Computed values

Formula  Symmetry  System  Method  Remark  Result  lab value
Ta3HgN  Cmcm  on the lattice of Ta3ZnN  SOGGA11  -  average DOS within approximately ±0.2 eV of the Fermi level 0.421 states/eV per atom  -
AlCu2W  P4/mmm  -  r2SCAN meta-GGA  -  average DOS within approximately ±0.2 eV of the Fermi level 0.233 states/eV per atom; ⟨v_F⟩ 7.355 10⁵ m/s  -
TiTa5Ge3  R3  +1.6% biaxial strain in the (0001) plane  HISS  -  average DOS within approximately ±0.2 eV of the Fermi level 0.338 states/eV per atom; energy difference ΔE with respect to the unstrained lattice 4.498 meV per atom; average in-plane stress (σ_xx + σ_yy)/2 (tensile > 0) 2.644 GPa  -
MnS  Fm-3m  -  r2SCAN+SOC  not the ground state  average DOS within approximately ±0.2 eV of the Fermi level 0.342 states/eV per atom; maximum site-projected spin moment 4.300 μ_B; maximum absolute site-resolved orbital moment m_orb 0.003 μ_B  ordered moment 5 μB (α, for Mn, 4.2 K)